rhombohedral Al3 Mg2 S8 Ti1 (R-3m, No. 166) by r2SCAN → nearest neighbours (Mg–S) 2.41 Å, nearest neighbours (Al–S) 2.43 Å, nearest neighbours (Ti–S) 2.49 Å